Simulation summary

## GaN, temperature: 300
Boltzmann equation in r2SCAN results
average κ_L at room temperature (BTE, r2SCAN): 230.40 W/m-K
lowest directional κ_L at room temperature (r2SCAN): 229.8 W/m-K
κ_L,max/κ_L,min at room temperature (r2SCAN, BTE): 1.01
average relative linewidth ⟨Γ/ω⟩ at room temperature from the r2SCAN phonon Boltzmann equation: 0.17 %
off-diagonal fraction κ_OD/κ_L at room temperature (BTE, r2SCAN): 0.02 %
measured: thermal conductivity 2 W/(cm K) (300 K)

## calcite-type AlBO₃, temperature: 300
Boltzmann equation in r2SCAN results
average κ_L at room temperature (BTE, r2SCAN): 45.07 W/m-K
minimum principal component of κ_ph(300 K) from the BTE at the r²SCAN level: 43.07 W/m-K
κ_L,max/κ_L,min at room temperature (r2SCAN, BTE): 1.07
average relative linewidth ⟨Γ/ω⟩ at room temperature from the r2SCAN phonon Boltzmann equation: 0.54 %
off-diagonal fraction κ_OD/κ_L at room temperature (BTE, r2SCAN): 0.99 %

## ZrNiGe half-Heusler, temperature: 300, grain: 20
Boltzmann equation in r2SCAN+rVV10 results
average κ_L at room temperature (BTE, r2SCAN): 21.38 W/m-K
minimum principal component of κ_ph(300 K) from the BTE at the r²SCAN level: 21.38 W/m-K
κ_L,max/κ_L,min at room temperature (r2SCAN, BTE): 1.00
average relative linewidth ⟨Γ/ω⟩ at room temperature from the r2SCAN phonon Boltzmann equation: 0.44 %
off-diagonal fraction κ_OD/κ_L at room temperature (BTE, r2SCAN): 0.37 %
average lattice thermal conductivity at room temperature for a grain size of 20 nm (r2SCAN+rVV10): 7.1 W/m-K

## CuHg₂AlTe₄ (space group P222₁), temperature: 300
Boltzmann equation in r2SCAN results
average κ_L at room temperature (BTE, r2SCAN): 0.62 W/m-K
average frequency-normalised phonon broadening at room temperature at the r2SCAN level: 5.2 %
off-diagonal fraction κ_OD/κ_L at room temperature (BTE, r2SCAN): 15.90 %

## Ta2O5 (space group C2/m), temperature: 300
Boltzmann equation in r2SCAN results
average κ_L at room temperature (BTE, r2SCAN): 11.06 W/m-K
lowest directional κ_L at room temperature (r2SCAN): 6.47 W/m-K
lattice thermal conductivity anisotropy κ_max/κ_min at room temperature (r2SCAN): 2.7
average frequency-normalised phonon broadening at room temperature at the r2SCAN level: 2.8 %
off-diagonal fraction κ_OD/κ_L at room temperature (BTE, r2SCAN): 4.11 %
measured: Ta2O5 (phase not stated): thermal conductivity 0.2 W/(m K) (thin film coating, photothermal displacement)

## Ba₃Ag₂Si₂Te₈ (space group I-42d), temperature: 300
Boltzmann equation in r2SCAN+rVV10 results
average κ_L at room temperature (BTE, r2SCAN): 0.36 W/m-K
minimum principal component of κ_ph(300 K) from the BTE at the r²SCAN level: 0.36 W/m-K
κ_L,max/κ_L,min at room temperature (r2SCAN, BTE): 1.01
mean relative phonon linewidth at room temperature (dispersion-corrected r2SCAN): 7.6 %
wave-like tunneling fraction of the lattice thermal conductivity at room temperature from r2SCAN with van der Waals corrections: 53 %

## LiIn₄P₃TeS (space group Imm2), temperature: 300
Boltzmann equation in r2SCAN+rVV10 results
average κ_L at room temperature (BTE, r2SCAN): 11.33 W/m-K
lowest directional κ_L at room temperature (r2SCAN+vdW): 3.61 W/m-K
r2SCAN+rVV10 anisotropy ratio (max/min) of the lattice thermal conductivity at room temperature: 4.4
mean relative phonon linewidth at room temperature (dispersion-corrected r2SCAN): 0.6 %
off-diagonal fraction κ_OD/κ_L at room temperature (BTE, r2SCAN): 0.65 %

## MgHf(BO₃)₂ (space group R-3), temperature: 300
Boltzmann equation in r2SCAN results
average κ_L at room temperature (BTE, r2SCAN): 9.22 W/m-K
minimum principal component of κ_ph(300 K) from the BTE at the r²SCAN level: 7.79 W/m-K
κ_L,max/κ_L,min at room temperature (r2SCAN, BTE): 1.27
average relative linewidth ⟨Γ/ω⟩ at room temperature from the r2SCAN phonon Boltzmann equation: 1.22 %
off-diagonal fraction κ_OD/κ_L at room temperature (BTE, r2SCAN): 2.95 %

## chalcopyrite MgSnSb₂, temperature: 300
Boltzmann equation in r2SCAN results
average κ_L at room temperature (BTE, r2SCAN): 9.77 W/m-K
minimum principal component of κ_ph(300 K) from the BTE at the r²SCAN level: 9.66 W/m-K
κ_L,max/κ_L,min at room temperature (r2SCAN, BTE): 1.04
average relative linewidth ⟨Γ/ω⟩ at room temperature from the r2SCAN phonon Boltzmann equation: 0.89 %
off-diagonal fraction κ_OD/κ_L at room temperature (BTE, r2SCAN): 0.80 %

## In₇As₅S₃ (space group R3m), temperature: 300, grain: 50
Boltzmann equation in r2SCAN+rVV10 results
average κ_L at room temperature (BTE, r2SCAN): 7.95 W/m-K
minimum principal component of κ_ph(300 K) from the BTE at the r²SCAN level: 7.71 W/m-K
κ_L,max/κ_L,min at room temperature (r2SCAN, BTE): 1.09
average relative linewidth ⟨Γ/ω⟩ at room temperature from the r2SCAN phonon Boltzmann equation: 1.28 %
off-diagonal fraction κ_OD/κ_L at room temperature (BTE, r2SCAN): 1.68 %
average lattice thermal conductivity at room temperature for a grain size of 50 nm (r2SCAN+rVV10): 2.5 W/m-K

## ZnGeN2 (space group I-42d), temperature: 300
Boltzmann equation in r2SCAN results
average κ_L at room temperature (BTE, r2SCAN): 64.13 W/m-K
lowest directional κ_L at room temperature (r2SCAN): 61.5 W/m-K
κ_L,max/κ_L,min at room temperature (r2SCAN, BTE): 1.13
average relative linewidth ⟨Γ/ω⟩ at room temperature from the r2SCAN phonon Boltzmann equation: 0.65 %
off-diagonal fraction κ_OD/κ_L at room temperature (BTE, r2SCAN): 0.51 %

## Al₂SeS₂ (space group P3m1), temperature: 300
Boltzmann equation in r2SCAN+rVV10 results
average κ_L at room temperature (BTE, r2SCAN): 7.00 W/m-K
lowest directional κ_L at room temperature (r2SCAN+vdW): 2.19 W/m-K
κ_L,max/κ_L,min at room temperature (r2SCAN, BTE): 4.30
mean relative phonon linewidth at room temperature (dispersion-corrected r2SCAN): 2.1 %
off-diagonal fraction κ_OD/κ_L at room temperature (BTE, r2SCAN): 2.09 %